an interstitial O2 molecule in amorphous InGaZnO4 (cooled at 3 K/ps), at a site beside a void where it rests at charge 0 as a triplet O2 molecule, with O bonded to no metal, and O bonded to no metal / HISS (remark: a learned potential made the glass; not checked against measurements, and a related check on crystals missed; one site in one model) / transition level (0/2−) below E_c 0.68 eV / acceptor level (0/−) below E_c 0.77 eV / double acceptor level (−/2−) below E_c 0.59 eV
methyl-terminated amorphous SiO2 with residual OH (2.8 Si-CH3 and 1.4 OH per nm²), a model of SiOCH, reaction O-H* + Ru(EtCp)(dmpd) → O-Ru(EtCp)* + Hdmpd (Ru(EtCp)(dmpd) = (2,4-dimethylpentadienyl)(ethylcyclopentadienyl)ruthenium) at a full inhibitor layer of butylphosphonic acid (bound by BuPO3H2 + OH* → PC4H10O3* + H2O; 0.7 per nm²), 1.45 nm² supercell, gas pressure 10 Pa / transition-state theory on r2SCAN+rVV10 (remark: not checked against measurements; from a constrained structure, not a true saddle; one patch of a glass that a learned potential made; the slab may have a lower form; the top may be a constrained point on the way into the layer; with estimated vibrations) / log10 of the attempt frequency for reaction from the adsorbed state in s⁻¹ at 250 °C 13.7 / log10 of the rate constant from the adsorbed state in s⁻¹ at 250 °C -7.1